DFT results

Sc2AsS (R-3m) / DFT (PBEsol) / ΔE_f: -1.74 eV per atom